DFT results

| compound | case | functional | remark | enthalpy change from the free reactants at 298 K [kJ/mol] |
|---|---|---|---|---|
| reactant complex of the gas-phase ligand exchange Rh(cod)Cp + AlH3 → RhH(cod) + AlH2Cp | singlet; cod: 1,5-cyclooctadiene | PBE0-D3(BJ)//ωB97X-D3(BJ) | not checked against measurements | -55.2 |
| the reactant complex of the gas-phase protolysis ScBr3 + HI → ScBr2I + HBr | singlet | ωB97M-V//ωB97X-D3(BJ) | not checked against measurements | -55.5 |
| product adduct in the gas-phase ligand-exchange reaction of B(CH3)3 with AlCl3 to give BCl(CH3)2 and Al(CH3)Cl2 | S = 0 | PW6B95-D3(BJ)//ωB97X-D3(BJ) | not checked against measurements | -4.2 |
| entrance-channel complex of the gas-phase IrCl3 + SiH4 → Ir(SiH3)Cl2 + HCl silylation | S = 1 | r2SCAN-D4//ωB97X-D3(BJ) | not checked against measurements; strong spin-orbit coupling is left out | -125.8 |
| product complex of the gas-phase abstraction Mo(PhEt)2 + OH → Mo(cyclo[C(CHCH3)CHCHCHCHCH])(PhEt) + H2O | doublet; PhEt: ethylbenzene | PW6B95-D3(BJ)//ωB97X-D3(BJ) | not checked against measurements | -142.2 |
| reactant complex of the gas-phase oxidative addition Ir(acac)(CO) + SiH2Cl2 → Ir(SiH2Cl)(acac)Cl(CO) | singlet; acac: acetylacetonate | ωB97M-V//ωB97X-D3(BJ) | not checked against measurements | -106.2 |
| intermediate complex in the gas-phase addition reaction of VOCl$_{3}$ with BH$_{3}$ giving VH(BH$_{2}$O)Cl$_{3}$ | S = 0, new bonds formed and old bonds not yet broken | PW6B95-D3(BJ)//ωB97X-D3(BJ) | not checked against measurements | -44.2 |
| gas-phase TaCl$_{5}$ + AlI$_{3}$ ligand-exchange product complex before dissociation into TaCl$_{4}$I and AlClI$_{2}$ | spin multiplicity 1 | PW6B95-D3(BJ)//ωB97X-D3(BJ) | not checked against measurements | -96.7 |
| gas-phase ZnCl$_{2}$ + AlH$_{3}$ ligand-exchange product complex before dissociation into ZnHCl and AlH$_{2}$Cl | spin multiplicity 1 | r2SCAN-D4//ωB97X-D3(BJ) | not checked against measurements | -178.2 |
| gas-phase TaF$_{5}$ + Zn(C$_{2}$H$_{5}$)$_{2}$ ligand-exchange product complex before dissociation into Ta(C$_{2}$H$_{5}$)F$_{4}$ and Zn(C$_{2}$H$_{5}$)F | spin multiplicity 1 | PW6B95-D3(BJ)//ωB97X-D3(BJ) | not checked against measurements | -75.7 |
| reactant complex of the gas-phase reaction Ru(C2H5)Cp(CO)2 + Si(O)(OSiH3)3 → Ru(C2H4)Cp(CO)2 + Si(OH)(OSiH3)3 | doublet; second reactant: a molecular model of a non-bridging oxygen, which is an Si-O radical; surface modeled: silica | r2SCAN-D4//ωB97X-D3(BJ) | not checked against measurements | -101.4 |
| HF···Si(NH$_{2}$)(OSiH$_{3}$)$_{3}$ product complex formed from NH$_{3}$ and SiF(OSiH$_{3}$)$_{3}$ in the gas phase | singlet; second reactant: a molecular model of a fluoride; surface modeled: silica | PW6B95-D3(BJ)//ωB97X-D3(BJ) | not checked against measurements | 42.4 |
| gas-phase TaF$_{5}$ + SiH$_{2}$Cl$_{2}$ ligand-exchange product complex before dissociation into TaClF$_{4}$ and SiH$_{2}$ClF | spin multiplicity 1 | PW6B95-D3(BJ)//ωB97X-D3(BJ) | not checked against measurements | -49.0 |
| entrance-channel complex of the gas-phase RhCl3 + BH3 → RhHCl2 + BH2Cl exchange reaction | S = 0 | PW6B95-D3(BJ)//ωB97X-D3(BJ) | not checked against measurements; a ground state's spin is unsure | -86.2 |
| the reactant complex of the gas-phase reaction Si(CH3)3(N(CH3)2) + Si(OH)2(OSiH3)2 → Si(CH3)3(OSi(OH)(OSiH3)2) + HN(CH3)2 | singlet; second reactant: a molecular model of a geminal silanol; surface modeled: silica | PW6B95-D3(BJ)//ωB97X-D3(BJ) | not checked against measurements | -48.2 |
| gas-phase RhF$_{6}$ + Al(CH$_{3}$)$_{2}$Cl ligand-exchange product complex before dissociation into RhClF$_{5}$ and Al(CH$_{3}$)$_{2}$F | on the quartet potential energy surface | ωB97M-V//ωB97X-D3(BJ) | not checked against measurements | -465.9 |